Relaxed structures from a DFT study of perovskite SrTiO3 with 1 Bi for Sr and 1 Na for Sr in 8 formula units; lowest arrangement found, stress-free

They can include metastable forms, forms that only their symmetry keeps from distorting, and reference structures, such as a clean host or a free molecule. Many lattices were held, and may come from another functional. Learned potentials proposed many of the starting structures, and made any amorphous part.

A crystal, started in the perovskite structure (1 Bi, 1 Na, 24 O, 6 Sr and 8 Ti atoms), loosely relaxed in PBEsol with the lattice free:
40
Lattice="7.7887 -0.0049 -0.0049 -0.0048 7.7821 0.0044 -0.0047 0.0044 7.7864" pbc="T T T"
Sr 0.013 0.019 0.085
Sr 0.044 3.959 0.061
Na 3.771 4.02 0.126
Sr 3.84 7.759 0.06
O 5.789 7.765 1.72
O 3.943 2.009 1.79
O 0.033 5.87 1.809
Ti 5.778 2.02 1.921
O 1.88 3.869 1.861
Ti 1.924 1.999 2.004
O 3.936 5.761 2.028
Ti 1.904 5.893 1.998
Ti 5.799 5.899 1.972
O 2.093 7.768 1.968
O 0.038 1.815 2.129
O 5.967 3.865 2.122
Sr 3.815 0.01 3.897
O 5.776 1.663 3.866
O 2.175 2.017 3.867
Sr 0 3.986 3.896
Sr 3.838 3.956 3.859
O 1.931 5.712 3.87
O 5.999 6.043 3.864
Bi 7.566 0.22 4.113
O 0.032 2.037 5.56
O 5.735 3.867 5.586
O 3.936 6.018 5.721
O 1.768 7.766 5.702
O 3.938 1.715 5.949
Ti 1.973 2.028 5.906
Ti 5.767 2.035 5.918
O 2.112 3.865 5.892
O 0.031 5.63 5.904
Ti 5.777 5.82 5.911
Ti 1.895 5.876 5.89
O 6.133 7.768 5.921
O 6.087 2.075 7.749
O 5.79 5.684 7.747
O 1.786 1.843 7.751
O 2.04 5.925 7.755

A crystal, started in the perovskite structure (1 Bi, 1 Na, 24 O, 6 Sr and 8 Ti atoms), relaxed in PBEsol with the lattice free:
40
Lattice="7.7667 -0.0038 -0.0051 -0.0038 7.747 0.0081 -0.005 0.008 7.8422" pbc="T T T"
Sr 7.706 0.024 0.017
Sr 3.883 3.953 0.022
Na 7.679 3.986 0.022
O 5.885 5.883 0.003
Bi 3.731 0.152 0.338
O 0.02 2.161 1.75
O 1.79 7.746 1.78
O 5.564 3.851 1.901
O 3.907 6.095 1.886
Ti 1.853 2.024 2.042
Ti 5.859 2.017 2.04
O 2.256 3.862 2.046
O 0.024 5.584 2.025
Ti 1.87 5.786 2.044
Ti 5.833 5.859 2.042
O 6.102 7.731 2.038
O 3.907 1.591 2.06
O 1.786 1.853 3.882
O 5.995 2.019 3.886
O 5.792 5.709 3.9
O 1.996 5.891 3.892
Sr 3.901 3.921 4.018
Sr 7.74 7.741 4.035
Sr 7.734 3.926 4.076
Sr 3.86 7.728 4.064
O 3.904 1.991 5.664
O 5.818 7.735 5.747
O 1.923 3.858 5.773
O 0.018 5.872 5.812
O 3.9 5.71 5.883
O 2.017 7.742 5.942
O 0.024 1.857 6.015
Ti 1.897 1.989 5.953
Ti 5.767 1.971 5.967
O 5.889 3.85 5.955
Ti 1.909 5.84 6.004
Ti 5.794 5.856 6
O 5.596 1.765 7.835
O 2.22 1.954 7.832
O 1.929 5.726 7.843

A crystal, started in the perovskite structure (1 Bi, 1 Na, 24 O, 6 Sr and 8 Ti atoms), relaxed in r2SCAN+rVV10 with the lattice free:
40
Lattice="7.7589 -0.0009 -0.0007 -0.0009 7.7414 0.0077 -0.0006 0.0076 7.8659" pbc="T T T"
Sr 7.757 0.019 0.037
Bi 3.868 0.132 0.366
O 0.005 2.186 1.755
O 2.249 3.857 1.934
O 5.521 3.856 1.925
O 3.885 6.113 1.94
Ti 1.871 2.021 2.048
Ti 5.887 2.02 2.048
O 0.005 5.551 1.964
O 1.713 7.737 1.983
O 6.063 7.735 2
O 3.885 1.587 2.054
Ti 1.89 5.807 2.05
Ti 5.866 5.815 2.051
O 1.796 1.997 3.898
O 5.971 2.005 3.898
O 1.944 5.742 3.908
O 5.823 5.731 3.908
Sr 0.002 0.006 4.042
Sr 3.882 3.905 4.009
Sr 0 3.928 4.106
Sr 3.879 7.721 4.062
O 3.886 2.003 5.709
O 1.984 7.737 5.801
O 5.788 7.736 5.79
O 3.885 5.706 5.86
O 0.005 5.871 5.879
O 0.007 1.85 6.027
Ti 1.936 1.974 5.985
Ti 5.808 1.972 5.986
O 1.892 3.855 5.955
O 5.879 3.853 5.966
Ti 1.94 5.851 6.02
Ti 5.816 5.851 6.02
O 2.182 1.799 7.862
O 5.588 1.787 7.862
Sr 3.88 3.942 7.858
Na 7.745 3.988 7.857
O 1.965 5.882 7.868
O 5.806 5.889 7.868

A crystal, started in the perovskite structure (BiNaSr6Ti8O24), relaxed in LDA with the lattice free:
{"group": "Pmm2", "cell": {"a": 7.634, "b": 7.686, "c": 7.775}, "sites": [["Bi", "1b", 0, 0.5, 0.9587], ["Na", "1c", 0.5, 0, 0.0024], ["O", "2e", 0.232, 0, 0.2419], ["O", "2e", 0.2867, 0, 0.7675], ["O", "2f", 0.2045, 0.5, 0.7429], ["O", "2f", 0.269, 0.5, 0.2662], ["O", "2g", 0, 0.2141, 0.7399], ["O", "2g", 0, 0.2623, 0.2702], ["O", "2h", 0.5, 0.2341, 0.2343], ["O", "2h", 0.5, 0.2931, 0.7604], ["O", "4i", 0.227, 0.2703, 0.9995], ["O", "4i", 0.2648, 0.2392, 0.5025], ["Sr", "1a", 0, 0, 0.4844], ["Sr", "1a", 0, 0, 0.9919], ["Sr", "1b", 0, 0.5, 0.4868], ["Sr", "1c", 0.5, 0, 0.478], ["Sr", "1d", 0.5, 0.5, 0.006], ["Sr", "1d", 0.5, 0.5, 0.4963], ["Ti", "4i", 0.2493, 0.2504, 0.2388], ["Ti", "4i", 0.2549, 0.2429, 0.7409]]}
